Bi3SbTe6 (R-3m), interstitial C, an ordered alloy | r2SCAN+rVV10 | r_min(C–Te), charge state q = +4 2.22 Å | r_min(C–Te), charge state q = +1 2.08 Å | r_min(C–Te), charge state q = -2 2.11 Å